When HNMe2 adsorbed on bare ZrN(100) (coverage 0.73 per nm², intact) is calculated with vdW-DF2, the shortest adsorbate–surface N–Zr distance is 2.56 angstrom.